r2SCAN run on C4N4Te in P212121 finished: band gap E_g neglecting spin-orbit coupling (r2SCAN) = 1.68 eV